DFT results

Q: What does DFT-PBE give for a two-dimensional crystal of AuBr (+2% biaxial strain in its plane)?
A: The strain-induced change in total energy is 1.062 meV/atom and the avg. in-plane σ<sub>2D</sub> (tension > 0) is 0.190 N/m.

Q: What does DFT-PBEsol give for cubic Cs<sub>3</sub>AlF<sub>6</sub> (+1% uniaxial strain along [111])?
A: The strain-induced change in total energy is 0.084 meV/atom and the σ (uniaxial, tension positive) is 0.067 GPa.

Task: estimate the DFT-PBEsol result for K<sub>2</sub>Sr<sub>3</sub>La<sub>2</sub>O<sub>7</sub> (Immm) (+2.4% uniaxial strain along [100], other dimensions held).
Answer: strain-induced change in total energy 4.258 meV/atom and σ (uniaxial, tension positive) 3.361 GPa

Q: What does PET-MAD-S 1.6 (machine-learned potential) give for MgZn<sub>5</sub>O<sub>6</sub> (P3m1) (-1% uniaxial strain along [1-100])?
A: The strain-induced change in total energy is 0.490 meV/atom and the σ (uniaxial, tension positive) is -1.253 GPa.

Q: What does PET-OMAD-S (machine-learned potential) give for α-Sn (Fd-3m) (-1.6% uniaxial strain along [001])?
A: The strain-induced change in total energy is 0.978 meV/atom and the σ (uniaxial, tension positive) is -0.539 GPa.

Task: estimate the PET-MAD-S 1.6 (machine-learned potential) result for RuNiAl2 (Cmmm) (+3% uniaxial strain along [100]).
Answer: strain-induced change in total energy 8.753 meV/atom and σ (uniaxial, tension positive) 7.241 GPa

Task: estimate the DFT-PBEsol result for Cd<sub>2</sub>SeTe (P-4m2) (-2.4% biaxial strain in the (001) plane).
Answer: strain-induced change in total energy 5.272 meV/atom and mean in-plane stress (negative in compression) -1.074 GPa

Q: What does DFT-PBEsol give for RuSe<sub>2</sub> (Pnnm) (-2.4% uniaxial strain along [010], other dimensions held)?
A: The strain-induced change in total energy is 11.62 meV/atom and the σ (uniaxial, tension positive) is -8.674 GPa.

Task: estimate the DFT-PBEsol result for GeSiO<sub>4</sub> (I-4) (-2% biaxial strain in the (001) plane).
Answer: strain-induced change in total energy 1.737 meV/atom and mean in-plane stress (negative in compression) -0.723 GPa

Q: What does GFN1-xTB (tight binding) give for In<sub>3</sub>GaP<sub>3</sub>As (R3m) (-1% biaxial strain in the (0001) plane)?
A: The strain-induced change in total energy is 1.870 meV/atom and the mean in-plane stress (negative in compression) is -1.174 GPa.

Q: What does PET-MAD-S 1.6 (machine-learned potential) give for GaSb (I-4m2) (-2.25% uniaxial strain along [110])?
A: The strain-induced change in total energy is 3.980 meV/atom and the σ (uniaxial, tension positive) is -2.392 GPa.

Q: What does PET-OMat-S+D3(BJ) (machine-learned potential) give for Ga<sub>3</sub>B<sub>2</sub>NP<sub>4</sub> (R3m) (+4.5% shear strain between [0001] and [11-20])?
A: The strain-induced change in total energy is 5.550 meV/atom and the σ<sub>shear</sub> is 2.596 GPa.

Task: estimate the rigid-ion Morse (force field) result for SnSiO<sub>4</sub> (Cmmm) (+2.4% biaxial strain in the (001) plane).
Answer: strain-induced change in total energy 16.69 meV/atom and mean in-plane stress (negative in compression) 10.63 GPa

Task: estimate the PET-OMat-S+D3(BJ) (machine-learned potential) result for Sb<sub>6</sub>SeTe<sub>8</sub> (Cm) (+3.6% shear strain between [010] and [001]).
Answer: strain-induced change in total energy 4.178 meV/atom and σ<sub>shear</sub> 1.175 GPa

Q: What does MACE-MPA-0+D3(BJ) (machine-learned potential) give for a two-dimensional crystal of GaTe (+1% uniaxial strain in its plane, at right angles to a shortest lattice vector)?
A: The strain-induced change in total energy is 0.401 meV/atom and the 2D uniaxial stress σ (positive in tension) is 0.319 N/m.

Task: estimate the MACE-MPA-0 (machine-learned potential) result for Ni<sub>4</sub>AgCuSn<sub>2</sub> (R-3m) (+1.5% biaxial strain in the (10-10) plane).
Answer: strain-induced change in total energy 2.522 meV/atom and mean in-plane stress (negative in compression) 1.974 GPa

Q: What does PET-OMat-S (machine-learned potential) give for In<sub>2</sub>Al<sub>4</sub>PAs<sub>5</sub> (P3m1) (+3.6% shear strain between [1-100] and [11-20])?
A: The strain-induced change in total energy is 1.850 meV/atom and the σ<sub>shear</sub> is 0.804 GPa.

Task: estimate the PET-OMAD-S (machine-learned potential) result for Hf<sub>2</sub>ZrNb<sub>2</sub>N<sub>5</sub> (Immm) (+1.5% biaxial strain in the (001) plane).
Answer: strain-induced change in total energy 6.860 meV/atom and mean in-plane stress (negative in compression) 6.483 GPa

Q: What does DFT (LDA) give for InGaPAs (R3m) (+0.75% biaxial strain in the (0001) plane)?
A: The strain-induced change in total energy is 1.087 meV/atom and the mean in-plane stress (negative in compression) is 1.049 GPa.

Q: What does DFT-PBE give for CoAg3 (P-6m2) (+2% biaxial strain in the (0001) plane) (remark: doubtful)?
A: The strain-induced change in total energy is 6.895 meV/atom.

Q: What does DFT-PBE give for GeSi7 (I-42m) (-1% biaxial strain in the (001) plane)?
A: The strain-induced change in total energy is 2.161 meV/atom and the mean in-plane stress (negative in compression) is -1.665 GPa.

Q: What does MACE-MPA-0 (machine-learned potential) give for InGaNAs (P3m1) (-1.2% uniaxial strain along [11-20])?
A: The strain-induced change in total energy is 0.596 meV/atom and the σ (uniaxial, tension positive) is -0.794 GPa.

Task: estimate the PET-OMat-S (machine-learned potential) result for NaBiTiSnO<sub>6</sub> (R3) (-3% uniaxial strain along [11-20], other dimensions held).
Answer: strain-induced change in total energy 9.114 meV/atom and σ (uniaxial, tension positive) -7.780 GPa

Task: estimate the PET-OMAD-S (machine-learned potential) result for AuCu<sub>2</sub> (P-3m1) (-2% uniaxial strain along [0001]).
Answer: strain-induced change in total energy 2.806 meV/atom and σ (uniaxial, tension positive) -3.309 GPa